Calculated properties

CHCCCHCC on Ru(10-11) was studied in rev-vdW-DF2, where its shortest C–Ru bond length between adsorbate and surface equals 2.04 angstrom, its largest C-C bond length inside the adsorbate equals 1.44 angstrom and its C–H bond length in the adsorbate equals 1.10 angstrom.